First-principles data

According to RPBE-D3//r2SCAN+rVV10, HI on clean monoclinic ZrO2(-111) (molecularly adsorbed at 0.75 per nm²) (remark: not checked against measurements; at best metastable, as a reacted form is lower in r2SCAN+rVV10) has an adsorption energy (negative if bound) of -0.40 eV.

According to PBEsol, the band of the antisymmetric C-H stretch of CH3 bonded to N (the lower in wavenumber of 2 such; 2 modes per cell) at the reacting site after the step SiMe3(NMe2) → SiMe3* + NMe2* on bare α-quartz SiO2(0001), closed by siloxane bridges (1.4 nm² cell) (remark: not checked against measurements; the product may have lower forms; rough, from few k-points) has an in-plane IR intensity per cell (x + y) of 100 km/mol.

According to HISS, F_O in amorphous In-Ga-Zn-O (In:Ga:Zn = 5:1:6) (on a fourfold-coordinated O site with Zn (2.02, 2.03 Å) and In (2.17, 2.19 Å) neighbors in the defect-free host) (remark: a learned potential made the glass; not checked against measurements; one site in one model) has a Fermi level, counted upwards from the conduction band minimum, at which the ion takes two electrons and parts into a neutral O vacancy and a distant ion (charge +1) of 0.76 eV.

At the PBEsol level, Co [P63/mmc, No. 194] (under [10-10] uniaxial tensile stress) shows an E_strain at tensile strain ε = 1% of 1.0 meV per atom, an E_strain at tensile strain ε = 2.5% of 6.2 meV per atom, an E_strain at tensile strain ε = 5% of 23.3 meV per atom, an E_strain at tensile strain ε = 7.5% of 49.6 meV per atom and an E_strain at tensile strain ε = 10% of 83.1 meV per atom.

According to HSE06, iridium replacing titanium (Ir_Ti) in rutile (TiO2) (charge +2, spin 3/2, about D2h symmetry, nucleus: O with 1 Ir at 1.90 Å and 2 Ti at 2.06 Å, 1.9 Å from the atom with the most spin, mean of 4 alike) has a ¹⁷O isotropic hyperfine coupling constant of -6.90 MHz, an anisotropic ¹⁷O hyperfine coupling constant b (A∥ = a + 2b) of 7.63 MHz, a CQ(¹⁷O) of -3.92 MHz, an asymmetry parameter η of 0.50, a net unpaired spin inside the atomic Voronoi polyhedron of 0.260 electrons and a PAW-sphere s spin population of the atom of 0.004 electrons.

According to RPBE//rev-vdW-DF2, the decomposition HCOOH* → HCO* + OH* at 1.9 (Cp) nm⁻² precoverage on Rh(111) (cell cross-section 1.57 nm^2) has an ETS − E(separately adsorbed products) of 0.49 eV.

According to PBEsol ΔSCF on r2SCAN+rVV10 geometries, a surface Zn atom (bonded to 3 S, and to Br of the adsorbate; 0.1 Å below the adsorbate-free surface's top heavy atom) beside reacted HBr (split into Br (on Zn) and H (on S)) on bare zinc-blende ZnS(110) (adsorbed at a surface density of 0.82 × 10¹⁴ per cm²) (remark: its lab check passed, but had no case like this; other products may be lower) has a zinc 2p3/2 core-electron binding energy shift (ΔCEBE) from the same level in the substrate of -0.43 eV.

At the r2SCAN level, Zn at the Σ9 (111)/(-1-15)[1-10] asymmetric tilt grain boundary in fcc Cu (one solute atom per 1.00 nm²) (remark: this method missed its lab check) shows a lowest segregation energy, referenced to a substitutional site in bulk Cu (negative values favour segregation) of -0.12 eV.

According to harmonic transition-state theory on optB88-vdW//rev-vdW-DF2, the surface reaction Si2H6_ads → SiH3SiH2_ads + H_ads on Mo(321) with 5.4 × 10¹⁴ cm⁻² of preadsorbed Si (cell cross-section 1.11 nm^2) (remark: the same calculation in rev-vdW-DF2 missed its lab check on clean surfaces' barriers; a bond is so stretched that an adsorbate may be little more than its pieces) has a log₁₀(k_−1/s⁻¹), reverse step, per site with θ = 1 for each reacting adsorbate, T = 300 °C of 5.3.

According to HSE06, a potassium interstitial (K_i) in cuprite (Cu2O) (in the lowest-energy configuration along its migration path) (remark: a rival form or path lies close; not checked against measurements) has a lowest eigenvalue of the elastic dipole tensor in charge state +1, with the Fermi level at the VBM (positive for lattice expansion) of 16.2 eV, a middle of the three eigenvalues of the elastic dipole P, charge state q = +1, Fermi level pinned at the VBM, P > 0 for expansion of 16.3 eV and a maximum principal elastic dipole, charge +1, EF − E_VBM = 0 (positive for expansion) of 20.1 eV.

According to r2SCAN+rVV10, (2×1)-reconstructed Ge(100) carrying one H on every dimer atom and 1.6 adsorbed HCl/nm² (1.28 nm^2 surface supercell) (remark: a rebuilt layer, which a real surface needn't reach) has a back-bond scission count per cell of 2.

According to r2SCAN, an O atom (neighbours Ga at 1.82 Å (which has 4 O), Ga at 1.91 Å (4 O), Ga at 1.92 Å (4 O); 1.72 Å from the defect) at an O vacancy (charge +2; the missing O was bonded to 2 Ga and 1 Zn; nearest metals Ga at 1.8 Å, Zn at 2.3 Å, Ga at 2.4 Å, Ga at 3.1 Å and Ga at 3.1 Å) in amorphous Ga-Zn oxide (Ga:Zn = 2:1) (remark: not checked against measurements; a learned potential made the glass; without the cell's charged background, about 0.2 eV higher per unit of positive charge; with the core hole its sign may differ) has an O 1s XPS binding energy shift (initial-state approximation) referenced to the mean of all O sites in the defect-free film of 0.92 eV and a defect-induced initial-state shift in the O 1s binding energy of the same atom of 1.17 eV.

At the HSE06 + one-dimensional multiphonon theory level, a vacancy–sulfur defect pair (Va_Ga–S_O) in β-Ga2O3 (Ga site with 4 O at avg. 1.84 Å and O site with 4 Ga at avg. 2.01 Å, spin moment 1 μB for charge +2 and 0 μB for charge +1, metastable state at charges +2 and +1) (remark: it has rearranged away from the named sites; one charge is never the lowest (negative U); the same atoms are lower as another defect; from an extrapolated curve; other routes probably dominate; such values missed their lab check badly, and real capture can be far faster) shows a direct MPE electron capture cross section at room temperature (initial charge +2) of 2.2e-16 cm², a direct MPE electron capture cross section at 150 K (initial charge +2) of 7.4e-17 cm², a direct MPE electron capture cross section at 450 K (initial charge +2) of 6.3e-16 cm², a Cn (300 K, direct multiphonon capture, defect charge q = +2 before capture) of 4.9e-09 cm³/s and a thermal activation energy of σn near 300 K, electron capture at q = +2 of 0.06 eV.

At the r2SCAN on HSE06 geometries level, Hf on Al's site next to a vacancy of O in theta-Al2O3 [C2/m] (charge 0, spin 1/2, on the Al site with 6 O at a mean 1.93 Å and the O site with 3 Al at a mean 1.79 Å, about Cs symmetry, nucleus: Al with 3 O at 1.78 to 1.83 Å, 2.86 Å from the atom with the most spin, mean of 2 alike) (remark: the isotropic part lacks core polarization) shows an isotropic ²⁷Al HFCC of 206 MHz and a ²⁷Al anisotropic hyperfine constant b (A∥ = a + 2b) of 15.7 MHz.

At the ωB97X-D3(BJ) level, gas-phase protolytic ligand exchange between SnCl4 and CH3C(O)OH forming Sn(CH3C(O)O)Cl3 and HCl shows a ΔS of reaction at 1 bar and 298 K of -13.4 J/(mol K) and a ΔZPE of reaction of -11.9 kJ/mol.

At the harmonic transition-state theory on optB88-vdW//rev-vdW-DF2 level, the elementary step CH3CH2OH* → CH3CH2O* + H* on CH2CHCH2-covered Ir(111) with 2.9 preadsorbed CH2CHCH2 per nm² (cell cross-section 1.03 nm^2) (remark: the same calculation in rev-vdW-DF2 missed its lab check on clean surfaces' barriers) shows a log10 of the forward rate coefficient in s⁻¹ at 200 °C of 5.7, a log10 of the forward rate coefficient in s⁻¹ at 300 °C of 6.7 and a log10 of the forward rate coefficient in s⁻¹ at 400 °C of 7.5.